Simulation summary

We ran DFT (r2SCAN) on monoclinic NdYSc2O6 (P2_1/m, no. 11) and found that its ρ is 5.51 g cm⁻³ and its energy above the convex hull of competing phases is 14 meV atom⁻¹.
We ran r2SCAN+rVV10 on tetragonal CuMgNiCoSe4 (P4/nmm, no. 129) and found that its formation energy per atom is -0.47 eV atom⁻¹.
We ran DFT (r2SCAN) on hexagonal Y2PdGe3 (P6/mmm, no. 191) and found that its computed band-gap energy is 0.00 eV. Experiment gives Y2PdGe3 (AlB2-derived hexagonal, P6/mmm) a band gap of 0 eV (a metal, no gap).
We ran r2SCAN+rVV10 on monoclinic Ag2Hg2GeO5 (P2_1, no. 4) and found that its cell volume per atom is 15.1 Å³ per atom.
We ran DFT (r2SCAN) on tetragonal Ti2Fe4GeSb (P4/mmm, no. 123) and found that its cell volume per atom is 13.2 Å³ per atom.
We ran DFT (r2SCAN) on monoclinic Ac2PdSiO6 (P2_1/c, no. 14) and found that its formation energy per atom is -2.93 eV atom⁻¹.
We ran DFT (r2SCAN) on the (321) surface of cubic Ta2Os3IrAl2 (Pn-3m, no. 224) and found that its surface energy is 2.78 J/m^2.
When monoclinic Sr2AgF7 (P2_1, no. 4) is calculated with DFT (r2SCAN), the ρ is 4.78 g cm⁻³, the energy above the convex hull of competing phases is 14 meV atom⁻¹ and the E_coh per atom is 4.28 eV atom⁻¹.
We ran hybrid DFT (HSE06) on tetragonal Cu2CdGeTe4 (I-42m, no. 121) and found that its computed minimum vertical gap between the valence and conduction bands is 0.74 eV and its bandgap calculated with spin–orbit coupling (SOC) is 0.46 eV.
When hexagonal Al2S3 (aluminium sulfide) (P6_3mc, no. 186) (without spin polarization) is calculated with r2SCAN+rVV10, the cell volume per atom is 19.6 Å³ per atom.
When hexagonal ThHf2Fe9 (P6_3/mmc, no. 194) is calculated with DFT (r2SCAN), the ρ is 10.21 g cm⁻³, the energy above the convex hull of competing phases is 5 meV atom⁻¹, the E_coh per atom is 5.18 eV atom⁻¹ and the D(EF) is 0.59 per eV per atom.
When monoclinic Ag10W3O14 (P2, no. 3) is calculated with DFT (r2SCAN), the shear modulus of elasticity is 26 GPa and the Young's modulus E is 70 GPa.
When CrTh2N3 (Immm) (double counting: following, bands: r2scan, kelvin: 600) is calculated with r2SCAN+DMFT at 600 K, paramagnetic, the PM-state E_gap (DMFT) is 0.0 eV, the largest long-lived local moment along one axis in paramagnetic DMFT is 2.58 Bohr magnetons and the largest DMFT instantaneous local moment m_inst along the spin quantisation axis is 2.94 Bohr magnetons.
When the (0001) surface of hexagonal MnNiGe (P6_3/mmc, no. 194) is calculated with DFT (r2SCAN), the surface energy is 1.25 J/m^2.
When orthorhombic MgAl2SiC3 (Pnma, no. 62) is calculated with hybrid DFT (HSE06), the computed minimum vertical gap between the valence and conduction bands is 3.09 eV.
When tetragonal Ir2SiO6 (P4_2/mnm, no. 136) is calculated with DFT (r2SCAN), the magnetization M is 0.00 μB/atom.